## Li₆Hg₃In [P2₁/m, No. 11]
r2SCAN results
total magnetic moment per atom: 0.0 μB/atom

## Cd₂MoO₄(SeO₃) [P2₁, No. 4]
HSE06 results
total magnetic moment per atom: 0.0 μB/atom

## SrCa3SiN4 [I41/a]
HSE06 results
total magnetic moment per atom: 0.0 μB/atom

## Na₃ScBr₆ [P3̄1c, No. 163]
HSE06 results
total magnetic moment per atom: 0.0 μB/atom

## Nb₂Te [P4/nmm, No. 129]
rev-vdW-DF2 results
total magnetic moment per atom: 0.0 μB/atom

## ZnPo [F4̄3m, No. 216]
HSEsol results
total magnetic moment per atom: 0.0 μB/atom

## Y₄Co₃Ga₁₆ [P4/mmm, No. 123]
r2SCAN results
total magnetic moment per atom: 0.0 μB/atom

## Sr₂ZrNb₄O₉ [P4/mmm, No. 123]
r2SCAN results
total magnetic moment per atom: 0.0 μB/atom

## Bi₅Ir₂O₁₂ [C2/m, No. 12]
r2SCAN results
total magnetic moment per atom: 0.0 μB/atom

## Li₅BiO₅ [C2/m, No. 12]
r2SCAN results
total magnetic moment per atom: 0.0 μB/atom

## BiTiNbO₆ [Pna2₁, No. 33]
HSE06 results
total magnetic moment per atom: 0.0 μB/atom

## patrónite (VS₄)
r2SCAN+rVV10 results
total magnetic moment per atom: 0.0 μB/atom

## Co₃Al₂Si [P3̄m1, No. 164]
r2SCAN results
total magnetic moment per atom: 0.2 μB/atom

## FeIr7 [Fm-3m]
r2SCAN results
total magnetic moment per atom: 0.0 μB/atom

## Hg2CdTeSe2 [I-4m2]
HSEsol results
total magnetic moment per atom: 0.0 μB/atom

## Ag₂CdSiTe₄ [I4̄, No. 82]
r2SCAN results
total magnetic moment per atom: 0.0 μB/atom

## Al₅Sb₃Te₃ [Cm, No. 8]
r2SCAN results
total magnetic moment per atom: 0.0 μB/atom

## double perovskite CaMnTi₂O₆ [P4₂mc, No. 105]
r2SCAN+U results
total magnetic moment per atom: 0.0 μB/atom

## BaY2(SeO3)4 [P-1]
r2SCANh results
total magnetic moment per atom: 0.0 μB/atom

## alpha-Mg2V2O7 [P21/c]
r2SCAN results
total magnetic moment per atom: 0.0 μB/atom

## Ca2Au6Si [Fm-3m]
r2SCAN results
total magnetic moment per atom: 0.0 μB/atom

## Ba₄Ta₂O₉ [P321, No. 150]
HSE06 results
total magnetic moment per atom: 0.0 μB/atom

## Co2Si-type Sr₂Ge
r2SCAN results
total magnetic moment per atom: 0.0 μB/atom

## AgSn3Se4 [Cmmm]
r2SCAN+rVV10 results
total magnetic moment per atom: 0.0 μB/atom